Simulation summary

Task: estimate the HSE06 on r2SCAN geometries result for an O atom (bonded to 2 Ga and 2 Zn; 3.75 Å from the defect) at interstitial H (charge +1; as a hydroxyl; nearest metals Ga at 2.3 Å, Zn at 2.4 Å, Zn at 2.5 Å, Ga at 2.7 Å and Ga at 2.8 Å) in amorphous Ga-Zn oxide (Ga:Zn = 1:1) (remark: such values missed their lab check; a learned potential made the glass; the sign means little, as η is near 1).
Answer: ¹⁷O NMR quadrupolar coupling parameter C_Q -3.75 MHz

Task: estimate the HSE06 on r2SCAN geometries result for an O atom (bonded to 2 In and 1 Ga at 1.85 to 2.21 Å) in amorphous In-Ga-O with In:Ga = 1:2 (non-defective cell, melt-quench realization 6) (remark: such values missed their lab check; a learned potential made the glass; the sign means little, as η is near 1).
Answer: ¹⁷O NMR quadrupolar coupling parameter C_Q 5.80 MHz